First-principles data

crystal & space group & case & method & remark & result \\
\hline
HfSn$_3$SSe$_7$ & P3m1, trigonal & +1.2% biaxial strain in the (0001) plane & LDA & - & calculated lowest direct band-gap energy E$_{dir}$ 0.793 eV \\
NaCuC$_2$ & P4/mmm, tetragonal & +1% biaxial strain in the (110) plane & r²SCAN & - & volume per atom 17.3 A^3/atom \\
AlInGaBAs4 & Pm & at 1.5 GPa & HSE06 & without LO-TO splitting & ω$_{max}$(Γ) 595 cm-1 \\
IrNiCuAl3 & P4mm & - & PBEsol & without LO-TO splitting & ω$_{max}$(Γ) 405 cm-1 \\